Computed values

r²SCAN+rVV10 run on Na-doped monoclinic HfO2 (P21/c) with Na on 6.25% of cation sites and charge-compensating vacancies on 4.69% of O sites, cell and ions relaxed to zero stress, single Hf30Na2O61 SQS cell finished: one third of the trace of the static dielectric tensor at fixed strain = 16.4, ε_min^S (static, smallest principal value) = 14.2, intermediate principal static dielectric constant (strain-clamped) = 17.2, largest principal low-frequency dielectric constant, clamped (fixed strain) = 17.9
r2SCAN run on monoclinic (P21/c) Hf0.5Zr0.5O2 with Tb on 18.8% of the cation sites and compensating vacancies on 4.69% of the O sites, stress-free, one quasi-random Hf13Zr13Tb6O61 cell finished: one third of the trace of the static dielectric tensor at fixed strain = 18.3, ε_min^S (static, smallest principal value) = 16.1, intermediate principal static dielectric constant (strain-clamped) = 18.9, largest principal low-frequency dielectric constant, clamped (fixed strain) = 19.9
r²SCAN+rVV10 run on Al-substituted tetragonal ZrO2 (P42/nmc) at 12.5% of cation sites with compensating vacancies at 3.12% of O sites, in a clustered configuration with the dopants on neighbouring sites, unstrained Zr28Al4O62 supercell (remark: this method missed its lab check) finished: one third of the trace of the static dielectric tensor at fixed strain = 35.4, ε_min^S (static, smallest principal value) = 19.6, intermediate principal static dielectric constant (strain-clamped) = 35.3, largest principal low-frequency dielectric constant, clamped (fixed strain) = 51.3
r²SCAN+rVV10 run on tetragonal HfO2:Sn (P42/nmc, Sn at 6.25% of cations), coherent with the (001) plane of the polar phase at 0% biaxial strain, in its own most stable orientation, one SQS supercell (Hf30Sn2O64) (remark: this method missed its lab check; the tetragonal cell is distorted, and is tetragonal only on average) finished: one third of the trace of the static dielectric tensor at fixed strain = 39.0, zero-frequency out-of-plane permittivity, strain-clamped, with in-plane fourfold axis = 56.6, ε_min^S (static, smallest principal value) = 17.1, intermediate principal static dielectric constant (strain-clamped) = 43.2, largest principal low-frequency dielectric constant, clamped (fixed strain) = 56.7
r²SCAN+rVV10 with PBEsol's Born charges and ε∞ run on perovskite SrZrO3 supercell of 8 formula units with 1 Sr replaced by La and another 1 by Na, most stable configuration found, fully relaxed, Pm symmetry, pseudocubic a ≤ b ≤ c, clamped single-domain values at 0 K (remark: this method missed its lab check; the cell is polar, so this may be a frozen ferroelectric's response; its force constants are noisier than usual) finished: average static dielectric constant = 33.1, ε_s along a = 33.2, static ε_r along b = 34.7, static dielectric tensor component ε_cc = 31.4
HSE06 run on La- and Mo-codoped o-HfO2 (Pca2₁), La at 12.5% and Mo at 6.25% of the cation sublattice, cell and ions relaxed to zero stress, single Hf26La4Mo2O64 SQS cell finished: one third of the trace of the static dielectric tensor at fixed strain = 27.0, static dielectric constant along the long a axis at fixed strain = 20.3, low-frequency dielectric constant along [010], clamped cell = 31.0, ε_cc(0) at fixed strain, c being the polar axis = 29.8
HSE06 run on P21/c monoclinic phase of Hf0.5Zr0.5O2 with Ba dopants on 6.25% of cation sites and W co-dopants on 6.25%, cell and ions relaxed to zero stress, single Hf14Zr14Ba2W2O64 SQS cell finished: one third of the trace of the static dielectric tensor at fixed strain = 23.0, ε_min^S (static, smallest principal value) = 18.2, intermediate principal static dielectric constant (strain-clamped) = 22.7, largest principal low-frequency dielectric constant, clamped (fixed strain) = 28.2
HSE06 run on tetragonal HfO2:Al,Mo (P42/nmc, 6.25% Al and 3.12% Mo relative to all cations), cell and ions relaxed to zero stress, single Hf29Al2MoO64 SQS cell (remark: the same calculation in r2SCAN+rVV10 missed its lab check; the tetragonal cell is distorted, and is tetragonal only on average; functionals disagree widely) finished: one third of the trace of the static dielectric tensor at fixed strain = 23.4, ε_min^S (static, smallest principal value) = 16.7, intermediate principal static dielectric constant (strain-clamped) = 24.7, largest principal low-frequency dielectric constant, clamped (fixed strain) = 28.7
LDA run on P21/c monoclinic phase of ZrO2 with Ba dopants on 6.25% of cation sites and Ta co-dopants on 12.5%, cell and ions relaxed to zero stress, single Zr26Ta4Ba2O64 SQS cell finished: one third of the trace of the static dielectric tensor at fixed strain = 21.9, ε_min^S (static, smallest principal value) = 17.4, intermediate principal static dielectric constant (strain-clamped) = 23.3, largest principal low-frequency dielectric constant, clamped (fixed strain) = 24.9
HSE06 run on HfO2 in the polar orthorhombic Pca2_1 structure with Al replacing 3.12% and Sc replacing 3.12% of the cations, charge-balanced by vacancies on 1.56% of the O sites, cell and ions relaxed to zero stress, single Hf30AlScO63 SQS cell finished: one third of the trace of the static dielectric tensor at fixed strain = 20.7, static dielectric constant along the long a axis at fixed strain = 18.1, low-frequency dielectric constant along [010], clamped cell = 22.4, ε_cc(0) at fixed strain, c being the polar axis = 21.7
LDA run on perovskite BaTiO3:Sr,Hf (2 Sr_Ba + 2 Hf_Ti per 8 f.u.), single SQS realization, stress-free, space group Cm, pseudocubic a ≤ b ≤ c, single-domain, 0 K, fixed-strain (clamped) response (remark: the same calculation in r2SCAN+rVV10 missed its lab check; the cell is polar, so this may be a frozen ferroelectric's response) finished: average static dielectric constant = 60.4, ε_s along a = 72.7, static ε_r along b = 72.7, static dielectric tensor component ε_cc = 36.0
LDA run on rutile TiO2 with 2 Mg for Ti and 4 Sb for Ti in 12 formula units, lowest arrangement found, stress-free, space group Pmmn, the ideal rutile cell's axes a ≤ b, single domain at 0 K and fixed strain (remark: the same calculation in r2SCAN+rVV10 missed its lab check; undoped rutile TiO2 comes out much too soft) finished: average static dielectric constant = 29.0, ε_s along a = 32.9, static ε_r along b = 32.9, static dielectric tensor component ε_cc = 21.2
PBEsol run on anatase-phase TiO2 with 1 Ti replaced by W and 2 O replaced by N in a cell of 16 formula units, most stable ordering found, relaxed to zero stress, space group Pm, a ≤ b in the parent anatase cell, single domain at 0 K, clamped lattice (remark: the same calculation in r2SCAN+rVV10 missed its lab check) finished: average static dielectric constant = 52.5, ε_s along a = 59.4, static ε_r along b = 68.6, static dielectric tensor component ε_cc = 29.5
r²SCAN+rVV10 with PBEsol's Born charges and ε∞ run on perovskite BaZrO3 with 2 Ga for Zr and 1 O vacancy in 8 formula units, lowest arrangement found, stress-free, space group Amm2, pseudocubic axes a ≤ b ≤ c, single domain at 0 K and fixed strain (remark: this method missed its lab check; its symmetry isn't settled) finished: average static dielectric constant = 39.1, ε_s along a = 37.3, static ε_r along b = 37.3, static dielectric tensor component ε_cc = 42.6
r2SCAN run on m-phase ZrO2 (P21/c), Sr dopant at 3.12% of cation sites, O vacancies at 1.56% (charge-compensating) and 3.12% (uncompensated) of O sites, cell and ions relaxed to zero stress, single Zr31SrO61 SQS cell (remark: not checked against measurements) finished: one third of the trace of the static dielectric tensor at fixed strain = 20.6, mean optical dielectric constant = 5.38, ε_min^S (static, smallest principal value) = 17.0, intermediate principal static dielectric constant (strain-clamped) = 21.5, largest principal low-frequency dielectric constant, clamped (fixed strain) = 23.3
LDA run on tetragonal ZrO2:Ge,Sn (P42/nmc, 3.12% Ge and 3.12% Sn relative to all cations), cell and ions relaxed to zero stress, single Zr30GeSnO64 SQS cell (remark: the same calculation in r2SCAN+rVV10 missed its lab check) finished: one third of the trace of the static dielectric tensor at fixed strain = 36.8, ε_min^S (static, smallest principal value) = 22.2, intermediate principal static dielectric constant (strain-clamped) = 43.0, largest principal low-frequency dielectric constant, clamped (fixed strain) = 45.2
r2SCAN run on t-HfO2:Nd (P42/nmc) with 6.25% Nd on the cation sublattice and 1.56% charge-compensating V_O on the O sublattice, coherent with the (001) plane of the polar phase at 0% biaxial strain, in its own most stable orientation, one SQS supercell (Hf30Nd2O63) (remark: the same calculation in r2SCAN+rVV10 missed its lab check; the tetragonal cell is distorted, and is tetragonal only on average) finished: one third of the trace of the static dielectric tensor at fixed strain = 29.8, zero-frequency out-of-plane permittivity, strain-clamped, with in-plane fourfold axis = 29.4, ε_min^S (static, smallest principal value) = 25.1, intermediate principal static dielectric constant (strain-clamped) = 29.2, largest principal low-frequency dielectric constant, clamped (fixed strain) = 35.1
r²SCAN+rVV10 run on monoclinic (P21/c) Hf0.5Zr0.5O2 with Y on 6.25% of the cation sites and H on 3.12% of the anion sites, stress-free, one quasi-random Hf15Zr15Y2O62H2 cell finished: one third of the trace of the static dielectric tensor at fixed strain = 18.0, ε_min^S (static, smallest principal value) = 15.0, intermediate principal static dielectric constant (strain-clamped) = 18.9, largest principal low-frequency dielectric constant, clamped (fixed strain) = 20.1
PBEsol run on P21/c Hf0.5Zr0.5O2 co-doped with 6.25% Gd and 3.12% Si on the cation sublattice, charge-compensated by vacancies on 1.56% of O sites, cell and ions relaxed to zero stress, single Zr15Hf14Gd2SiO63 SQS cell finished: one third of the trace of the static dielectric tensor at fixed strain = 19.0, ε_min^S (static, smallest principal value) = 16.0, intermediate principal static dielectric constant (strain-clamped) = 19.5, largest principal low-frequency dielectric constant, clamped (fixed strain) = 21.5
PBEsol run on anatase TiO2 supercell of 16 formula units with 3 Sb and 1 Li substituting for Ti, lowest-energy configuration in the search, zero-stress geometry, symmetry C2, a ≤ b along the parent anatase axes, single-domain crystal at constant strain, 0 K (remark: the same calculation in r2SCAN+rVV10 missed its lab check) finished: average static dielectric constant = 34.5, ε_s along a = 41.2, static ε_r along b = 41.2, static dielectric tensor component ε_cc = 20.9